Simulation summary

Calculations on Au2BaSi2 [Fddd, no. 70] with r2SCAN yield an average Bader volume of Ba of 26.6 Å^3, an average Bader volume of Au of 27.4 Å^3 and an average Bader volume of Si of 16.8 Å^3.
Calculations on Ni4La2Sb3As [P-4m2, no. 115] with r2SCAN yield an average Bader volume of La of 21.7 Å^3, an average Bader volume of Ni of 14.8 Å^3, an average Bader volume of Sb of 24.0 Å^3 and an average Bader volume of As of 20.4 Å^3.
Calculations on Ru2La2B2C [C2/m, no. 12] with r2SCAN yield an average Bader volume of La of 21.7 Å^3, an average Bader volume of Ru of 17.6 Å^3, an average Bader volume of B of 13.9 Å^3 and an average Bader volume of C of 11.9 Å^3.
With r2SCAN, we obtain for o-Mo9Se11 an average Bader volume of Mo of 14.3 Å^3 and an average Bader volume of Se of 28.9 Å^3.
With r2SCAN, we obtain for Fe5Cr [Cmmm, no. 65] an average Bader volume of Cr of 11.2 Å^3 and an average Bader volume of Fe of 11.9 Å^3.
With r2SCAN, we obtain for GdRaB12 [P4/mmm, no. 123] an average Bader volume of Ra of 23.4 Å^3, an average Bader volume of Gd of 17.3 Å^3 and an average Bader volume of B of 9.0 Å^3.
With r2SCAN, we obtain for La3Pd2Cu4 [C2/m] an average Bader volume of La of 22.3 Å^3, an average Bader volume of Pd of 24.6 Å^3 and an average Bader volume of Cu of 18.8 Å^3.
With r2SCAN, we obtain for Ga3V13 [Amm2, no. 38] an average Bader volume of V of 12.9 Å^3 and an average Bader volume of Ga of 17.5 Å^3.